First-principles data

[Mo(H<sub>3</sub>SiO<sub>4</sub>)(H<sub>2</sub>O)<sub>5</sub>]²⁺ complex in water, octahedral, quartet, ligand bound by 1 O, protonated at O ×3; ligand, in any protonation state: silicate
functional: ωB97M-V/SMD//B3LYP-D4 with no outer waters
Mo–ligand Wiberg bond order (O donor): 0.60
lowest Mo–O(H2O) WBI: 0.31
maximum Mo–OH₂ Wiberg bond index: 0.37